nickel ditelluride (NiTe2) (Pa-3) | PBEsol | longitudinal sound velocity vl (polycrystalline) 4.226 km s⁻¹ | transverse acoustic velocity vT in polycrystalline form 2.219 km s⁻¹ | θD^el 268.0 K